1. Al2Ca3As4 (C2/c), C substitutional on As, site 8f at 0.15 0.09 0.94, in the growth that favours it most: r²SCAN with HSE06 band edges energy of defect formation with the Fermi level at the gap centre 1.54 eV